Simulation summary

compound  space group  functional  average electron effective mass [m_e]
ScCuOSe  P2221  r2SCAN  1.10
Cu2SrF8  C2/m  r2SCAN+rVV10  2.90
FeAcN2  P3121  r2SCAN  2.50
BaBr2·2H2O  C2/c  r2SCAN  0.36